Calculated properties

formula  system  functional  remark  result
second intermediate in the cleavage of the Si–Ge bond of the SiGe cluster model Si(GeH₃)₃-GeH₃ by OH⁻ in aqueous solution  3 further explicit waters, etchant at 1 mol/L, associative path; at this point: with the bond broken and a new group on the center  B3LYP-D4/C-PCM  -  Si-Ge distance (bond to the leaving group) 4.066 Å; Si-O distance (new bond) 1.683 Å; angle between the new bond and the bond to the leaving group 50 degrees
(100)-(2×1) Si₀.₅Ge₀.₅ with one H on each dimer atom  etch step (*Ge)(*GeH)(*Si)SiH + F2(g) → (*Ge)(*Si)SiHF + *GeHF (F2 breaking the Si-Ge dimer bond), initial bond lengths at one Si site: Si–H 1.49 Å, Si–Si 2.36 Å, Si–Ge 2.40 and 2.45 Å, cell area 1.22 nm²  ωB97M-V//r2SCAN+rVV10  not checked against measurements; one random arrangement of the alloy  reaction energy (from the separated reactants to the product) -7.22 eV; reaction energy (from the separated reactants to the product, at the best site found) -7.30 eV
the aqueous cleavage of the Zr-N bond of Zr(OH)3-NHZr(OH)3 (a cluster model of the oxidised surface of a nitride of Zr) by H3PO4  3 further explicit waters, etchant at 1 mol/L, a path on which the metal first binds the new group  LC-ωPBE-D3(BJ)/SMD//B3LYP-D4  this method missed its lab check; the change with temperature is unreliable; rough, as its top isn't a saddle; the metal has fewer neighbors than in many solids, so may react far more easily than its film; the metal may hold too few waters; ωB97M-V's barriers on metals are below measured ones; forms with a further bridge, which can be much lower, were left out  log10 of the Eyring rate per bond in s⁻¹ (80 °C, 1 mol/L of etchant) 3.2; log10 of the Eyring rate per bond in s⁻¹ (160 °C, 1 mol/L of etchant) 5.0
amorphous In-Ga oxide (In:Ga = 3:1)  In atom (bonded to 6 O; 2.56 Å from the defect) at interstitial H (charge +1; as a hydroxyl; nearest metals Ga at 2.3 Å, In at 2.6 Å, In at 2.8 Å, In at 3.0 Å and In at 3.0 Å)  HSE06 on r2SCAN geometries  such values missed their lab check, which had only other elements; a learned potential made the glass  quadrupole coupling C_Q of ¹¹⁵In -198 MHz
gas-phase ion-pair dissociation e⁻ + OsBr₄ → OsBr₃⁺ + Br⁻ + e⁻  -  ωB97M-V//ωB97X-D3(BJ)  not checked against measurements; a ground state's spin is unsure  thermochemical threshold energy at 0 K 7.74 eV
wurtzite AlN with Ca on 33.3% of the cation sites and Ta on 16.7% of the cation sites  stress-free, one quasi-random Al24Ca16Ta8N48 cell  r2SCAN+rVV10  -  effective coordination number of Al 3.7; mean bond length of Al 1.907 Å; effective coordination number of Ta 4.0; mean bond length of Ta 1.967 Å; effective coordination number of Ca 4.1; mean bond length of Ca 2.313 Å
O₂ interstitial in amorphous InGaZnO₄ with a low mass density of 5.24 g cm⁻³  site by a void, relaxed structure for q = 0: triplet O₂, zero metal coordination on each O  HSE06 (relaxed in HSE06)  a learned potential made the glass; not checked against measurements, and a related check on crystals missed; one site in one model; includes a lasting rearrangement of the glass  effective correlation energy U 0.36 eV
defect complex of an oxygen vacancy and an added fluorine atom near the a-HfO₂/a-InGaZn₄O₇ heterointerface  depth in a-InGaZn₄O₇ = 1.8 Å, relative to interface 1  r²SCAN  one site in one model; a lower structure may be missing; not checked against measurements  passivation reaction energy (negative if exothermic) exchanging atoms with F2 molecules (Fermi level at mid-gap of amorphous InGaZn4O7) -2.95 eV; passivation reaction energy (negative if exothermic) from HF, releasing 1/2 H2 (Fermi level at mid-gap of amorphous InGaZn4O7) -0.14 eV